Simulation summary

When MgTiO3 (R-3) is measured, the band gap is 3.7 eV (298 K) and the density is 3.85 g/cm³ (hexagonal, 298 K). Calculations on geikielite (MgTiO3) with DFT-HSE06 yield a calculated minimum vertical gap between the valence and conduction bands of 5.39 eV, a calculated density of 3.92 g/cc and a signed distance to the hull of all other phases (positive above) of -9 meV/atom. With HSE06 with spin-orbit coupling, we obtain for K2NiP2 (potassium nickel phosphide) (space group Cmcm) an n-region electron density-of-states mass mde of 4.46 m₀ and a calculated smallest vertical gap relative to the band gap Eg of 0.01 eV. Calculations on the Fe-Zn compound Fe3Zn10 (space group Fmm2) with DFT-r2SCAN yield a calculated density of 7.70 g/cc, a signed distance to the hull of all other phases (positive above) of 2 meV/atom, a cohesive energy Ec of 2.22 eV/atom and an electronic density of states at the Fermi level N(EF) of 0.32 per eV per atom. With DFT-r2SCAN, we obtain for the (211) surface of La12Ni6Sb (lanthanum nickel antimonide) (space group Im-3) (spin-paired calculation) a workfunction of 2.7 eV. With DFT-r2SCAN, we obtain for the V-W-Al compound V4W3Al (space group Im-3m) a calculated energy band gap of 0.0 eV. With DFT-r2SCAN, we obtain for the (11-1) surface of Mg2AuInS4 (magnesium gold indium sulfide) (space group Cm) a surface formation energy of 0.4 J/m2. With perturbation theory (r²SCAN), we obtain for Cu2CdSiTe2Se2 (space group Fmm2) a high-frequency dielectric constant used as input to AMSET of 9.8. With r²SCAN+rVV10, we obtain for the La-In-Bi compound La2In3Bi3 (space group Pmmm) a mean atomic volume of 29 Å3/atom. Calculations on the Zr-Mo-In compound Zr2MoIn (space group Fm-3m) with DFT-r2SCAN yield a magnetization M of 0.0 Bohr magnetons per atom. With phonons at Γ and the response to a field (r²SCAN), we obtain for AgCuCdSiS4 (space group I-4) a relative permittivity εr (static, AMSET input) of 9.4 and an effective polar optical phonon energy of 28 meV. With PET-MAD, anharmonic (SCPH), on a structure that the potential relaxed and DFT didn't, we obtain for BaAg4Ge2 (barium silver germanide) (space group R-3m) (temperature: 300) a lowest static mode wavenumber in the superlattice at 300 K from SCPH using a machine-learned force field of 17 cm^-1, a SCPH static frequency of the lowest cell-doubling phonon at 300 K with an MLIP of 17 cm^-1, a σ^A (300 K, SCPH, MLIP, incl. zero-point motion) of 0.34, a vibrational free energy F_vib at T = 300 K (SCPH, ML potential) of -63.4 meV/atom, an onset temperature of phonon stability (SCPH, ML potential) of 0.0 K and a lattice anharmonicity σ at 300 K (SCPH with a machine-learned force field, zero-point effects omitted) of 0.34. With DFT-r2SCAN, we obtain for Ba2AgTeO6 (space group I4/m) a calculated energy band gap of 0.4 eV.